Compound	Case	Method	Remark	¹⁷⁷Hf Fermi contact hyperfine interaction [MHz]	¹⁷⁷Hf anisotropic hyperfine parameter b (A∥ = a + 2b) [MHz]
monoclinic HfO2	Al on the Hf site neighboring an interstitial H atom, charge -1, spin 1/2, about C1 symmetry, nucleus: Hf with 7 O at 2.07 to 2.23 Å, 3.26 Å from the atom with the most spin	PBEsol on HSE06 geometries	hardly checked against measurements for such a metal; this charge is never the stable one; the orbital term is left out, and may be large; the isotropic part lacks core polarization	-10.2	4.84